Computed values

At the r²SCAN+rVV10 level, K$_{3}$ErBi$_{2}$Te$_{6}$ in C2/m shows a m$_{e}$*[010] of 0.29 m₀, an electron effective mass along a of 0.30 m₀ and an electron effective mass perpendicular to the ab plane of 9.8 m₀. According to r²SCAN+rVV10, NaCdSb in Pnma has a m$_{e}$*[010] of 0.097 m₀, an electron effective mass along c of 0.11 m₀ and an electron effective mass along a of 2.9 m₀. At the r²SCAN+rVV10 level, CsUOBr$_{4}$ in C2/m shows an electron effective mass along a direction 25° from [101] of 11 m₀, a m$_{e}$*[010] of 14 m₀ and an effective mass of electrons in the [10$\bar{1}$] direction of 31 m₀. According to r2SCAN meta-GGA, K3Zn(NO3)Cl4 in Pnma has an electron effective mass along a of 4.0 m₀, an electron effective mass along c of 24 m₀ and a m$_{e}$*[010] of 35 m₀. According to r2SCAN meta-GGA, Cs$_{2}$RbPuO$_{5}$ in Immm has an electron effective mass along a of 2.0 m₀ and a m$_{e}$*[010] of 32 m₀. At the r2SCAN meta-GGA level, CsMgPdF$_{5}$ in Imma shows an electron effective mass along c of 1.8 m₀ and a m$_{e}$*[010] of 3.1 m₀. According to r²SCAN+U, K$_{3}$CoO$_{3}$ in P6$_{3}$/m has an electron effective mass along c of 12 m₀. At the r²SCAN+rVV10 level, RuHBrCl6 in C2 shows an electron effective mass perpendicular to the ab plane of 3.7 m₀ and a m$_{e}$*[010] of 36 m₀. According to r2SCAN meta-GGA, Sr$_{2}$MgGe$_{2}$O$_{7}$ melilite has an electron effective mass in the ab plane of 0.43 m₀ and an electron effective mass along c of 0.44 m₀. According to r2SCAN meta-GGA, LaScS3 in Pnma has a m$_{e}$*[010] of 0.44 m₀, an electron effective mass along a of 0.54 m₀ and an electron effective mass along c of 0.71 m₀. According to r²SCAN+U, MgNi2O4 in I41/a has an electron effective mass in the ab plane of 1.5 m₀ and an electron effective mass along c of 2.5 m₀. According to r2SCAN meta-GGA, La$_{2}$MoTe$_{3}$O$_{12}$ in Pnma has an electron effective mass along a of 3.6 m₀, a m$_{e}$*[010] of 5.3 m₀ and an electron effective mass along c of 15 m₀.